First-principles data

At the hybrid DFT (HSE06) level, Mn2RhS4 [C2/m] shows a calculated band gap of 0.0 eV.

According to r2SCAN+rVV10 shifted to the HSE06 gap, Nb2SiTe4 [P-1] has a n(0) of 4.09, an ion-clamped dielectric constant of 16.7, an index of refraction n for 589 nm light of 4.34, a birefringence in the long-wavelength limit of 1.081, a birefringence value (Δn) at λ = 589 nm of 0.879 and a direct absorption onset at α = 1 μm⁻¹ of 0.65 eV.

At the hybrid DFT (HSE06) level, YScNpO6 [P-31c] shows a calculated min. direct gap of 3.87 eV.

At the r2SCAN+rVV10 level, Ba4Ge2Te5Se3 [P1] shows a volume of 35 Å^3/atom.